amorphous In-Ga-Zn-O (In:Ga:Zn = 3:1:2), O atom (neighbours Zn at 1.94 Å (which has 3 O), Zn at 1.97 Å (4 O), Zn at 1.99 Å (4 O), Zn at 2.00 Å (4 O); 3.18 Å from the defect) at an O vacancy (charge 0; the missing O was bonded to 1 In, 1 Ga and 2 Zn; nearest metals Ga at 1.8 Å, Zn at 1.9 Å, Zn at 2.4 Å, In at 2.5 Å and In at 3.4 Å), 1 eV smearing, energy calibration from the experimental ZnO peak position by r2SCAN with a full core hole (remark: such values missed their lab check; a learned potential made the glass) => O K-edge absorption onset at a cross section of 0.25 Mb 531.92 eV, center of gravity of the O K-edge absorption from 528 to 548 eV 538.44 eV, O K-edge NEXAFS peak position (1st of 2) 536.8 eV, position of the 2nd of 2 oxygen K-edge absorption peaks 541.5 eV
one Mn adatom on unpassivated Ge(100) with buckled Ge–Ge dimers in a p(2×2) arrangement, surface reactions not excluded by rev-vdW-DF2 (remark: the same calculation in r2SCAN+rVV10 missed its lab check; an atom lies within the surface; it reacts with the surface, and a lower structure may well be missing) => energy released on adsorbing a free atom from vacuum (positive if exothermic) 2.66 eV
Zn-for-Ti substitution in amorphous Ti42C17N41, arithmetic mean over sites by PBEsol on r2SCAN geometries (remark: not checked against measurements; a learned potential made the glass; some hops differ from the host atom's; sites were chosen for an easy hop of the host's atom) => binding energy of the solute–V_Ti pair at neighbouring sites (positive = bound) 0.32 eV
F atom in an interstitial site of the asymmetric 70° (10 -6 -4 1)/(8 -6 -2 -9) GB in hcp Ru, site ranked 2 of 79 by stability with a machine-learned interatomic potential (1 = most stable), 0.99 solute atoms/nm² by RPBE (remark: not checked against measurements) => energy of segregation from the most favorable bulk Ru site (negative for exothermic segregation) -2.59 eV
body-centered tetragonal indium by RPBE + Boltzmann transport => electron mean free path λ along a at 295 K, from the ρλ product and the phonon-limited resistivity 7.13 nm, phonon-limited electron mean free path at 295 K along the c axis, calculated as ρλ divided by the phonon-limited resistivity 7.03 nm, a-axis electron mean free path at 295 K (current-weighted average) 7.53 nm, current-weighted electron mean free path along the c axis at 295 K 7.46 nm
osmium (Os) (P63/mmc), 1/3[-12-10](10-11) slip by r2SCAN meta-GGA => magnitude of the slip vector 2.738 Å
the gas-phase dissociative electron attachment e⁻ + Ga(O)H → GaO⁻ + H by r2SCAN-D4//ωB97X-D3(BJ) (remark: not checked against measurements) => reaction threshold energy from thermochemistry at 0 K 0.50 eV
polar Pca2₁ HfO2 containing Ba on 6.25% of cation sites together with compensating O-site vacancies on 3.12% of O sites, (001)-oriented film at 0% biaxial strain, single Hf30Ba2O62 special quasirandom structure by r2SCAN meta-GGA (remark: not checked against measurements) => a-axis length 5.295 Å, b-axis lattice constant 5.030 Å, c-axis length 5.121 Å
gaseous ZnMe(nBu), name: butyl(methyl)zinc by ωB97M-V//ωB97X-D3(BJ) => weight of C-centered 2p orbitals in the vertical-ionization hole orbital 80 %, weight of H-centered 1s orbitals in the vertical-ionization hole orbital 8 %, weight of C-centered 2s orbitals in the vertical-ionization hole orbital 5 %, fraction of the vertically ionized orbital outside the occupied free-atom shells 4 %, RMS radius of the orbital vacated by vertical ionization 2.1 Å
OH-terminated a-MoO3 (4.1 OH/nm²) as a model for molybdenum native oxide, reaction Mo(NtBu)2(NMe2)2 → Mo(NtBu)2(NMe2)* + NMe2* (Mo(NtBu)2(NMe2)2 = bis(tert-butylimido)bis(dimethylamido)molybdenum), 1.46 nm² surface unit cell by optB88-vdW//r2SCAN+rVV10 (remark: r2SCAN+rVV10 missed its lab check on barriers; from a constrained structure, not a true saddle; one patch of a glass that a learned potential made) => transition-state energy referenced to the reactants at infinite separation -1.01 eV
one K atom on a substrate-free 1H-WSe2 single layer with an isolated Se vacancy in the upper atomic plane of Se, where the adatom comes to rest after approaching the upper face by r2SCAN+rVV10 (remark: this method missed its lab check) => z coordinate relative to the sheet's mid-plane 3.30 Å
NH3/a-SiO2 (2.1 OSiMe3 nm⁻², 2.1 OH nm⁻²), coverage 0.69 × 10¹⁴ cm⁻², molecular state by rev-vdW-DF2//r2SCAN+rVV10 (remark: not checked against measurements; distant slab atoms move, so it may depend on the cell's size; one small patch, and a learned potential made the glass; the surface is metastable, as it has a lower form) => binding energy to the surface (negative if bound) -0.60 eV
inward diffusion of C at the Ta(110) surface, 1.6 C atoms/nm², from its most stable site on the surface to that up to 2.15 Å deep by rev-vdW-DF2 + harmonic transition-state theory => log10 k (k in s⁻¹) at 200 °C -0.8, log10 k (k in s⁻¹) at 300 °C 1.6, log10 k (k in s⁻¹) at 400 °C 3.3
filled beta-Mn-type Mo3Pt2N, cell and coordinates from the r²SCAN meta-GGA by r2SCAN + SOC => ρλ at constant λ 70.8 ×10⁻¹⁶ Ω m²
Gd-substituted Pbca ZrO2 (antipolar orthorhombic), Gd/(all cations) = 6.25%, compensating O vacancy site fraction = 1.56%, polar-phase (111) in-plane lattice, ε∥ = +3%, this phase in its lowest-energy epitaxial orientation, single quasirandom Zr30Gd2O63 supercell by r2SCAN meta-GGA (remark: not checked against measurements) => energy difference with respect to the film in the monoclinic phase 33.1 meV per formula unit
titanium dioxide (TiO2) (P42/mnm), [001](110) slip, d = 0.71 Å between the atomic planes on either side of the cut by HSE06 on r2SCAN geometries (remark: not checked against measurements) => unstable stacking-fault energy, also relaxed sideways 1116 mJ/m²